First-principles data

compound & system & method & remark & work function of the bare surface [eV] \\
\hline
clean Ir(111) & ordered monolayer of the phosphonic acid C11H25O3P (R-PO(OH)2 → RPO3H* + ½ H2, R = undecyl), 5.24 molecules per nm², 1 per cell & r2SCAN+rVV10 on rev-vdW-DF2 geometries & not checked against measurements & 5.64 \\